Relaxed structures from a DFT study of the aqueous cleavage of the Si-O bond of Si(OH)3-OB(OH)2 (a cluster model of borosilicate glass) by HF2⁻ with NH4⁺; 3 further explicit waters, its parts already together

They can include metastable forms and fragments. Learned potentials proposed many of the starting structures.

The reactants' complex (1 B, 2 F, 16 H, 1 N, 9 O and 1 Si atoms, singlet), relaxed in B3LYP-D4 in a continuum of water:
30
pbc="F F F"
O -1.96 2.547 1.138
B -1.367 1.33 1.306
O -0.965 0.989 2.568
O -1.185 0.44 0.269
Si -0.649 0.163 -1.237
O 0.64 1.084 -1.582
O -1.763 0.589 -2.371
O -0.314 -1.432 -1.344
F 0.38 -1.359 2.6
F 2.398 -0.88 1.639
N 2.467 -1.917 -0.918
O -2.807 3.024 -1.41
O -0.846 -2.926 0.762
O 2.251 1.556 0.481
H -2.256 2.736 0.213
H -0.509 0.118 2.599
H 1.268 1.285 -0.831
H -2.466 -0.041 -2.589
H -0.579 -2.017 -0.571
H 1.385 -1.127 2.133
H 2.528 -1.572 0.066
H 2.751 -2.901 -0.964
H 3.084 -1.36 -1.519
H 1.48 -1.816 -1.236
H -2.348 3.769 -1.828
H -2.515 2.232 -1.91
H -0.459 -2.393 1.495
H -1.79 -2.998 0.971
H 2.32 0.706 0.973
H 1.826 2.172 1.098

The products' complex (1 B, 2 F, 16 H, 1 N, 9 O and 1 Si atoms, singlet), relaxed in B3LYP-D4 in a continuum of water:
30
pbc="F F F"
O 0.833 2.708 -0.992
B -0.072 2.042 -0.183
O -1.278 1.675 -0.715
O 0.344 1.79 1.094
Si 1.818 -1.248 0.862
O 1.753 -1.086 -0.755
O 2.459 0.065 1.583
O 0.381 -1.697 1.456
F 2.847 -2.441 1.196
F -0.948 0.12 2.556
N -1.918 -2.128 -0.269
O -0.565 -0.686 -2.29
O -2.907 0.26 0.919
O 2.972 1.021 -1.77
H 0.465 2.919 -1.864
H -1.907 1.216 -0.098
H 2.292 -0.341 -1.16
H 1.917 0.877 1.474
H -0.171 -0.995 1.95
H -0.257 1.228 1.666
H -1.533 -1.735 -1.157
H -2.424 -3.003 -0.437
H -1.12 -2.276 0.374
H -2.54 -1.412 0.154
H 0.272 -0.844 -1.8
H -0.87 0.178 -1.951
H -3.723 0.64 1.278
H -2.253 0.206 1.675
H 2.33 1.703 -1.471
H 3.804 1.244 -1.324

An intermediate (1 B, 2 F, 16 H, 1 N, 9 O and 1 Si atoms, singlet), relaxed in B3LYP-D4 in a continuum of water:
30
pbc="F F F"
O -1.127 2.155 1.749
B -1.182 1.354 0.62
O -2.109 1.721 -0.33
O -0.388 0.28 0.42
Si 0.78 -0.645 1.271
O 1.209 -1.353 -0.219
O -0.421 -1.403 2.185
O 1.528 0.762 1.834
F 1.998 -1.601 2.059
F -1.65 0.174 -2.473
N 1.057 0.816 -2.149
O -1.062 -1.939 -1.563
O 1.733 2.713 -0.134
O -2.456 -2.341 0.607
H -0.373 1.91 2.31
H -2.034 1.148 -1.129
H 1.911 -2.019 -0.162
H -0.086 -2.067 2.805
H 2.306 0.611 2.391
H -0.168 -1.794 -1.138
H 1.604 0.886 -3.012
H 1.306 -0.044 -1.63
H 1.263 1.625 -1.523
H 0.042 0.759 -2.368
H -1.361 -0.957 -2
H -1.682 -2.123 -0.778
H 2.643 3.04 -0.193
H 1.736 2.074 0.618
H -1.795 -1.989 1.257
H -3.222 -1.751 0.674

An intermediate (1 B, 2 F, 16 H, 1 N, 9 O and 1 Si atoms, singlet), relaxed in B3LYP-D4 in a continuum of water:
30
pbc="F F F"
O -2.244 2.194 0.02
B -1.057 2.152 0.669
O -0.475 3.315 1.077
O -0.4 0.941 0.942
Si 1.535 0.617 1.23
O 1.703 1.108 -0.353
O 1.393 1.805 2.387
O 1.159 -0.962 1.538
F 3.172 0.364 1.487
F -1.405 -1.294 0.797
N -0.272 -2.001 -1.592
O -0.046 0.707 -2.439
O 2.286 -2.627 -0.426
O -3.297 -0.184 -0.684
H -2.633 1.321 -0.259
H 0.308 3.126 1.635
H 2.618 1.127 -0.673
H 2.228 2.054 2.812
H 0.231 -1.259 1.412
H -0.934 0.07 0.826
H 0.68 -2.34 -1.343
H -0.808 -1.878 -0.706
H -0.205 -1.064 -2.048
H -0.739 -2.669 -2.211
H -0.88 1.152 -2.226
H 0.554 0.924 -1.687
H 2.434 -3.535 -0.119
H 2 -2.13 0.372
H -4.193 -0.3 -0.333
H -2.713 -0.733 -0.106
